Computed values

Ge11Si6 in I-4 by HSE06 => calculated minimum vertical gap between the valence and conduction bands 1.29 eV, calculated E$_g$^SOC 0.95 eV, density 4.33 g/cm3, E$_{compound}$ − E$_{competing}$ phases 11 meV per atom
Co2PdTa4Se12 in C2/m by r2SCAN+rVV10 => interlayer sliding barrier 3.58 meV Å⁻², interlayer sliding barrier (at the harder gap if there are two) 3.58 meV Å⁻²
cubic ScWC$_2$ in Fd$\bar{3}$m, (100)-oriented surface, slab: large by r2SCAN => H adsorption energy (r2SCAN) -0.50 eV
In2Ti5O12 in C2/m by r2SCAN => density 4.57 g/cm3, E$_{compound}$ − E$_{competing}$ phases 66 meV per atom, energy of cohesion 6.17 eV/atom